Simulation summary

Task: estimate the DFT (PBEsol) result for Pt₄VSi₅ in P3m1, No. 156 (biaxially strained by +2.4% in the (0001) plane, cell otherwise fixed).
Answer: density of states within about 0.2 eV of the Fermi energy 0.392 states/eV per atom, E_strain 20.96 meV/atom and mean in-plane normal stress in the tension-positive convention 8.307 GPa